First-principles data

Calculations on Ga3InSe3S (No. 156) (at a pressure of 1.5 GPa) with r²SCAN+D3(BJ) yield a relative volume variation of -4.486 %.
Calculations on InAsF4 (No. 65) with GGA-PBEsol yield an electron effective mass m* of 0.59 m_e.
With GW (G0W0@PBE), we obtain for Ga3InSe4 (No. 156) (ε_biax = -1.5% in the (0001) plane) a theoretical direct band gap of 1.745 eV.
Calculations on Nb3HfO8 (No. 71) with GGA-PBEsol yield a formation enthalpy of -2.84 eV atom⁻¹.
With DFT-LDA, we obtain for Li2MgTl (Fm-3m) (remark: doubtful: it includes the strain energy of another functional's geometry) a formation enthalpy of -0.27 eV atom⁻¹.
With SCAN, we obtain for Ge3Si3N8 (No. 6) (ε_biax = -1.5% in the (001) plane) an electron effective mass m* of 0.37 m_e.
Calculations on AgRu3Nb2 (No. 166) with MS2 (remark: doubtful: it includes the strain energy of another functional's geometry) yield a formation enthalpy of 0.26 eV atom⁻¹.
Calculations on MoWS2Se2 (No. 156) (ε_biax = -2.4% in the (0001) plane) with GFN1-xTB (tight binding) yield a cell volume per atom of 17.6 Å³ per atom.
Calculations on Hf2LaKO6 (No. 123) with GGA-PBEsol yield a Hill shear modulus of 97.52 GPa, a Young's modulus (Voigt–Reuss–Hill average) of 247.7 GPa, a second-order elastic constant C11 of 345.8 GPa, a second-order elastic constant C12 of 71.24 GPa and a second-order elastic constant C13 of 101.3 GPa.
With GGA-PBE, we obtain for CdRbF3 (No. 221) (ε_biax = -2.25% in the (110) plane, all other strains zero) an E_strain of 8.827 meV/atom and a mean in-plane normal stress in the tension-positive convention of -3.168 GPa.
Calculations on NbHfSrBaO6 (No. 216) with r²SCAN yield a formation enthalpy of -3.33 eV atom⁻¹.
With GGA-PBE, we obtain for SnSb7 (No. 160) (+1% strain along [11-20], no Poisson relaxation) an average DOS within approximately ±0.2 eV of the Fermi level of 0.343 states/eV per atom, an E_strain of 0.711 meV/atom and a σ (uniaxial, tension positive) of 0.689 GPa.